With SG4, we obtain for the neutral silicon self-interstitial in FeSc2SiSn (C2/m) (30-atom cell) a density of states within about 0.4 eV of the Fermi energy of 0.667 states/eV per atom. Calculations on neutral antisite selenium on the sulfur sublattice (site 2 of 2) in ordered MoS0.5Se1.25Te0.25 (Pm) (24-atom cell) with HSE06+D3(BJ) yield a calculated largest E_g near the Fermi energy of 1.186 eV and a calculated occupied-unoccupied gap of 1.186 eV. Calculations on a film with its surfaces parallel to the (100) planes of CuFeSb (about 8 Å thick) with PBEsol yield a calculated band gap of 0.0 eV. Calculations on a neutral Ta interstitial in TaCl4 (C2/m) (40-atom cell) with r2SCAN yield a net spin magnetisation per cell of 1 Bohr magnetons and a maximum site-projected spin moment of 0.188 Bohr magnetons. With HSE06, we obtain for Cu2Al5 (R-3m) a density of states within about 0.4 eV of the Fermi energy of 0.282 states/eV per atom. With PBEsol, we obtain for a manganese substitutional on sodium in Na4O5Tc (I4) (1 in 12) (remark: doubtful: the cell isn't fully relaxed) a density of states within about 0.4 eV of the Fermi energy of 0.226 states/eV per atom, a DOS spin polarization near E_F of 81.16 %, a net spin magnetisation per cell of 1 Bohr magnetons and a maximum site-projected spin moment of 3.090 Bohr magnetons. Calculations on Cu3In(100) (I4/mmm) (5.7 Å film) with r2SCAN yield a work function of 4.4 eV. With PBEsol, we obtain for AlCo2Cu2(10-11) (R-3m) (4.4 Å film) a magnetic moment of 0.5 μ_B/atom. With HSE06, we obtain for AgI4Li2Na(100) (I-42m) (13.2 Å film) an E_vac − E_CBM of 3.1 eV. Calculations on the neutral oxygen interstitial in ordered Cd0.25Zn0.75S0.75Se0.25 (Cm) (32-atom cell, from the pure elements) with r²SCAN-L (remark: doubtful: it includes the strain energy of another functional's geometry) yield a ΔE_f of 0.1 eV. With HSE06, we obtain for the (110) surface of PdTl2F6 (Fm-3m) (12.1 Å film) an E_vac − E_CBM of 4.7 eV. With PBEsol, we obtain for AlTi5Zn2(100) (I4/mmm) (5.9 Å film) a density of states within about 0.2 eV of the Fermi energy of 1.442 states/eV per atom. Calculations on a nanosheet of Au3O6Tl (C2/m) (1 layer) with SevenNet-0+D3(BJ) (machine-learned potential) yield a cleavage energy E_cl of 0.6 J m⁻². With HSE06, we obtain for the (010) surface of InGa3PSb3 (P1) (6.4 Å film) (remark: doubtful: it includes the strain energy of another functional's geometry) a surface energy of 0.5 J m⁻². With PBEsol+DMFT, we obtain for NbO8Sr6 (I4/mmm) a largest local d moment surviving at long times in the paramagnet of 0.859 Bohr magnetons and a maximum instantaneous local moment of a d shell of 1.469 Bohr magnetons. With HSE06, we obtain for the (110) surface of TiAu3Zn2 (P4/mmm) (10.8 Å film) a magnetic moment of 0.2 μ_B/atom.